Simulation summary

PET-OMAD-S (machine-learned potential) run on Sr2Lu2Cu2SeS5 (space group Cm, no. 8) finished: shear modulus (Hill average) = 33.94 GPa, Young's modulus (Hill average) = 85.20 GPa, highest zone-centre vibration of the computed cell = 297.9 cm⁻¹, energy of mixing from SrLuCuSe3 and SrLuCuS3 in the Cmcm structure = -3.094 meV/atom, Poisson's ratio (Hill average) = 0.255, longitudinal speed of sound in a polycrystal = 4.168 km/s
PET-OMAD-S (machine-learned potential) run on Zr2AuC (space group P63/mmc, no. 194) finished: shear modulus (Hill average) = 48.79 GPa, Young's modulus (Hill average) = 130.8 GPa, elastic constant C11 = 205.4 GPa, elastic constant C12 = 87.28 GPa, elastic constant C13 = 106.7 GPa, elastic constant C33 = 220.1 GPa
PET-OMAD-S (machine-learned potential) run on Zn5SeTe4 (space group I-4, no. 82) finished: shear modulus (Hill average) = 23.36 GPa, Young's modulus (Hill average) = 60.69 GPa, elastic constant C11 = 76.30 GPa, elastic constant C12 = 34.17 GPa, elastic constant C13 = 40.51 GPa, elastic constant C33 = 69.86 GPa
GFN1-xTB (tight binding) run on V4C3 (space group Cmmm, no. 65) finished: shear modulus (Hill average) = 82.08 GPa, Young's modulus (Hill average) = 212.6 GPa, Poisson's ratio (Hill average) = 0.295, longitudinal speed of sound in a polycrystal = 6.941 km/s, transverse speed of sound in a polycrystal = 3.741 km/s, elastic Debye temperature = 583.0 K